First-principles data

transition-state theory on ωB97M-V//r2SCAN+rVV10 gives the reaction O-[C2H5]* + MoO2Cl2 → O-MoOCl2(O[C2H5])* at a full inhibitor layer of iodoethane (bound by EtI + H* → C2H5* + HI; 4.5 per nm²), less one molecule per cell, on amorphous Al₂O₃ with 7.2×10¹⁴ OH/cm² (surface cell area 1.11 nm², p = 10 Pa) (remark: not checked against measurements; one patch of a glass that a learned potential made; the slab has a lower form; with estimated vibrations) a log10 of the net rate per site in s⁻¹, ignoring competing reactions (250 °C) of -16.5, a log10 of the net rate per site in s⁻¹, ignoring competing reactions (400 °C) of -13.0 and a log10 of the net rate per site in s⁻¹, ignoring competing reactions (550 °C) of -10.8.
transition-state theory on r2SCAN+rVV10 predicts that the reaction O-H* + MoO2Cl2 → O-MoO2Cl* + HCl at a full inhibitor layer of (dimethylamino)trimethylsilane (bound by SiMe3(NMe2) + H* → SiC3H9* + C2H7N; 0.7 per nm²) on methylated amorphous SiO₂ with 2.8 × 10¹⁴ Si-CH₃/cm² and 1.4 × 10¹⁴ OH/cm² (SiOCH model) (surface cell area 1.45 nm², p = 10 Pa) (remark: not checked against measurements; one patch of a glass that a learned potential made; the slab may have a lower form; with estimated vibrations) has a log10 of the net rate per site in s⁻¹, ignoring competing reactions (250 °C) of -5.9, a log10 of the net rate per site in s⁻¹, ignoring competing reactions (400 °C) of -4.6 and a log10 of the net rate per site in s⁻¹, ignoring competing reactions (550 °C) of -3.8.
transition-state theory on HSE06-D3(BJ)//r2SCAN+rVV10 gives the reaction NMe3 → C3H9N* (in which the surface's N-Si bond parts; NMe3 = trimethylamine) on amorphous Si₃N₄ with surface densities of 4.3 NH₂ and 4.3 NH per nm² (surface cell area 1.16 nm², p = 10 Pa) (remark: r2SCAN+rVV10 missed its lab check on sticking probabilities; its edge-sharing tetrahedra may be unusually reactive; one patch of a glass that a learned potential made; other bonds change too; the product can fall back, so it assumes a further step that takes 1 s; the slab has a lower form) a log10 of the net rate per site in s⁻¹, ignoring competing reactions (150 °C) of -10.9, a log10 of the net rate per site in s⁻¹, ignoring competing reactions (250 °C) of -11.3, a log10 of the net rate per site in s⁻¹, ignoring competing reactions (350 °C) of -11.7 and a log10 of the net rate per site in s⁻¹, ignoring competing reactions (450 °C) of -11.9.
transition-state theory on optB88-vdW//r2SCAN+rVV10 gives the reaction O-H* + Ru(EtCp)2 → O-Ru(EtCp)* + EtCpH (Ru(EtCp)2 = bis(ethylcyclopentadienyl)ruthenium) at a full inhibitor layer of ethanol (bound by EtOH + OH* → C2H5O* + H2O; 5.9 per nm²), less one molecule per cell, on amorphous HfO2 with 6.7 OH per nm² (1.19 nm² cell, gas at 10 Pa) (remark: not checked against measurements; an unconfirmed saddle; one patch of a glass that a learned potential made; with estimated vibrations) a log10 of the net rate per site in s⁻¹, ignoring competing reactions (150 °C) of -22.9, a log10 of the net rate per site in s⁻¹, ignoring competing reactions (250 °C) of -17.8 and a log10 of the net rate per site in s⁻¹, ignoring competing reactions (350 °C) of -14.4.
transition-state theory on ωB97M-V//r2SCAN+rVV10 gives the reaction O-H* + Hf(MeCp)2Me(OMe) → O-Hf(MeCp)2Me* + MeOH (Hf(MeCp)2Me(OMe) = methoxo(methyl)bis(methylcyclopentadienyl)hafnium) on amorphous Ta₂O₅ with 4.7×10¹⁴ OH/cm² (surface cell area 1.27 nm², p = 10 Pa) (remark: r2SCAN+rVV10 missed its lab check on sticking probabilities; one patch of a glass that a learned potential made; the adsorbed molecule has a nearly broken bond; the slab has a lower form; with estimated vibrations) a log10 of the net rate per site in s⁻¹, ignoring competing reactions (150 °C) of 3.7, a log10 of the net rate per site in s⁻¹, ignoring competing reactions (250 °C) of 4.1, a log10 of the net rate per site in s⁻¹, ignoring competing reactions (350 °C) of 4.0 and a log10 of the net rate per site in s⁻¹, ignoring competing reactions (450 °C) of 3.7.
transition-state theory on rev-vdW-DF2//r2SCAN+rVV10 gives the reaction HfCp2Me2 → Hf(C5H5)2Me* + Me* (HfCp2Me2 = bis(cyclopentadienyl)dimethylhafnium) at a full inhibitor layer of 3-hexyne (bound by hexyne → C6H9* + ½ H2; 3.4 per nm²) on bare W(110) slab (surface cell area 1.48 nm², p = 10 Pa) (remark: not checked against measurements; a product has no bond to the surface, and might desorb; with estimated vibrations) a log10 of the net rate per site in s⁻¹, ignoring competing reactions (150 °C) of -32.6, a log10 of the net rate per site in s⁻¹, ignoring competing reactions (250 °C) of -27.2 and a log10 of the net rate per site in s⁻¹, ignoring competing reactions (350 °C) of -24.3.
transition-state theory on r2SCAN+rVV10 gives the reaction O-H* + RuCpEt(CO)2 → O-Ru(C5H5)(CO)2* + C2H6 (RuCpEt(CO)2 = dicarbonyl(cyclopentadienyl)(ethyl)ruthenium) on amorphous TiO2 with 4.1 OH per nm² (1.46 nm² cell, gas at 10 Pa) (remark: this method missed its lab check on sticking probabilities; one patch of a glass that a learned potential made) a log10 of the net rate per site in s⁻¹, ignoring competing reactions (150 °C) of -3.1, a log10 of the net rate per site in s⁻¹, ignoring competing reactions (250 °C) of -2.8, a log10 of the net rate per site in s⁻¹, ignoring competing reactions (350 °C) of -2.6 and a log10 of the net rate per site in s⁻¹, ignoring competing reactions (450 °C) of -2.4.
transition-state theory on optB88-vdW//r2SCAN+rVV10 gives the reaction MoO2Cl2 → MoOCl2* + O* at a full inhibitor layer of hexanethiol (bound by HexSH → C6H13* + S* + ½ H2; 2.6 per nm²) on bare Mo(110) slab (surface cell area 1.54 nm², p = 10 Pa) (remark: not checked against measurements; from a constrained structure, not a true saddle; other bonds change too; the inhibitors move aside, over an unknown barrier; the product can fall back, so it assumes a further step that takes 1 s; with estimated vibrations) a log10 of the net rate per site in s⁻¹, ignoring competing reactions (250 °C) of 1.1, a log10 of the net rate per site in s⁻¹, ignoring competing reactions (400 °C) of 0.9 and a log10 of the net rate per site in s⁻¹, ignoring competing reactions (550 °C) of -0.1.
transition-state theory on optB88-vdW//r2SCAN+rVV10 predicts that the reaction HfCp(NMe2)3 → C11H22HfN3* + H* (by C-H scission; HfCp(NMe2)3 = (cyclopentadienyl)tris(dimethylamido)hafnium) at a full inhibitor layer of butyl(dimethylamino)dimethylsilane (bound by SiMe2(nBu)(NMe2) → SiC8H20N* + ½ H2; 1.3 per nm²) on bare Cu(111) (1.48 nm² cell, gas at 10 Pa) (remark: not checked against measurements; a product has no bond to the surface, and might desorb; assumes that the H is carried off; with estimated vibrations) has a log10 of the net rate per site in s⁻¹, ignoring competing reactions (150 °C) of -4.0, a log10 of the net rate per site in s⁻¹, ignoring competing reactions (250 °C) of -3.8 and a log10 of the net rate per site in s⁻¹, ignoring competing reactions (350 °C) of -3.6.
transition-state theory on rev-vdW-DF2//r2SCAN+rVV10 gives the reaction [C4H9S]* + Ru(tmm)(CO)3 → [C4H9S]Ru(tmm)(CO)2* + CO (Ru(tmm)(CO)3 = tricarbonyl(trimethylenemethane)ruthenium) at a full inhibitor layer of butanethiol (bound by BuSH → C4H9S* + ½ H2; 5.6 per nm²) on clean TiN(100) surface (surface cell area 1.78 nm², p = 10 Pa) (remark: not checked against measurements; from a constrained structure, not a true saddle; its electronic state is in doubt; the final products' energy is unknown; the reference layer relaxed to a lower form; with estimated vibrations) a log10 of the net rate per site in s⁻¹, ignoring competing reactions (150 °C) of -62.9, a log10 of the net rate per site in s⁻¹, ignoring competing reactions (250 °C) of -51.4 and a log10 of the net rate per site in s⁻¹, ignoring competing reactions (350 °C) of -43.5.
transition-state theory on HSE06-D3(BJ)//r2SCAN+rVV10 gives the reaction Si-H* + MoCl5 → Si-Cl* + MoHCl4 at a full inhibitor layer of butylphosphonic acid (bound by BuPO3H2 + H* → PC4H10O3* + H2; 5.1 per nm²), less one molecule per cell, on Si(100)-(2×1):H with one H per dimer atom (surface cell area 1.18 nm², p = 10 Pa) (remark: not checked against measurements; a structure isn't fully relaxed; from a constrained structure, not a true saddle; its electronic state is in doubt; with estimated vibrations) a log10 of the net rate per site in s⁻¹, ignoring competing reactions (250 °C) of -13.9, a log10 of the net rate per site in s⁻¹, ignoring competing reactions (400 °C) of -10.9 and a log10 of the net rate per site in s⁻¹, ignoring competing reactions (550 °C) of -9.0.
transition-state theory on rev-vdW-DF2//r2SCAN+rVV10 predicts that the reaction PhNMe2 → C8H10N* + H* (by C-H scission; PhNMe2 = N,N-dimethylaniline) on bare Ru(0001) slab (surface cell area 1.01 nm², p = 10 Pa) (remark: this method missed its lab check on sticking probabilities; assumes that the H is carried off) has a log10 of the net rate per site in s⁻¹, ignoring competing reactions (150 °C) of 4.3, a log10 of the net rate per site in s⁻¹, ignoring competing reactions (250 °C) of 4.3, a log10 of the net rate per site in s⁻¹, ignoring competing reactions (350 °C) of 4.3 and a log10 of the net rate per site in s⁻¹, ignoring competing reactions (450 °C) of 4.3.
transition-state theory on rev-vdW-DF2//r2SCAN+rVV10 predicts that the reaction [C4H9S]* + MoO2Cl2 → Cl* + [C4H9S]MoO2Cl at a full inhibitor layer of butanethiol (bound by BuSH → C4H9S* + H*; 5.1 per nm²) on clean TiSi₂(001) with the C54 structure (surface cell area 1.57 nm², p = 10 Pa) (remark: not checked against measurements; from a constrained structure, not a true saddle; the slab has a lower form; the true top may be higher; with estimated vibrations) has a log10 of the net rate per site in s⁻¹, ignoring competing reactions (250 °C) of -8.3, a log10 of the net rate per site in s⁻¹, ignoring competing reactions (400 °C) of -7.0 and a log10 of the net rate per site in s⁻¹, ignoring competing reactions (550 °C) of -6.1.
transition-state theory on optB88-vdW//r2SCAN+rVV10 predicts that the reaction O-H* + HfCl4 → O-HfCl3* + HCl at a full inhibitor layer of aniline (bound by aniline + OH* → C6H6N* + H2O; 4.3 per nm²) on amorphous InGaZnO₄ with 6.9×10¹⁴ OH/cm² (surface cell area 1.16 nm², p = 10 Pa) (remark: not checked against measurements; from a constrained structure, not a true saddle; one patch of a glass that a learned potential made; the slab has a lower form; the top may be a constrained point on the way into the layer; with estimated vibrations) has a log10 of the net rate per site in s⁻¹, ignoring competing reactions (150 °C) of -12.0, a log10 of the net rate per site in s⁻¹, ignoring competing reactions (250 °C) of -10.1 and a log10 of the net rate per site in s⁻¹, ignoring competing reactions (350 °C) of -8.8.
transition-state theory on rev-vdW-DF2//r2SCAN+rVV10 gives the reaction aniline → NHPh* + H* (by N-H scission) on bare Co(0001) slab (surface cell area 0.84 nm², p = 10 Pa) (remark: this method missed its lab check on sticking probabilities; assumes that the H is carried off) a log10 of the net rate per site in s⁻¹, ignoring competing reactions (150 °C) of 4.4, a log10 of the net rate per site in s⁻¹, ignoring competing reactions (250 °C) of 4.4, a log10 of the net rate per site in s⁻¹, ignoring competing reactions (350 °C) of 4.3 and a log10 of the net rate per site in s⁻¹, ignoring competing reactions (450 °C) of 4.3.
transition-state theory on ωB97M-V//r2SCAN+rVV10 gives the reaction NH2* + aniline → NHPh* + NH3 on a-Si₂N₂O with mixed termination (1.7 NH₂ + 3.4 OH + 3.4 NH per nm²) (surface cell area 1.18 nm², p = 10 Pa) (remark: r2SCAN+rVV10 missed its lab check on sticking probabilities; a lower path may exist; its edge-sharing tetrahedra may be unusually reactive; one patch of a glass that a learned potential made; the slab has a lower form) a log10 of the net rate per site in s⁻¹, ignoring competing reactions (150 °C) of -11.4, a log10 of the net rate per site in s⁻¹, ignoring competing reactions (250 °C) of -9.5, a log10 of the net rate per site in s⁻¹, ignoring competing reactions (350 °C) of -8.3 and a log10 of the net rate per site in s⁻¹, ignoring competing reactions (450 °C) of -7.3.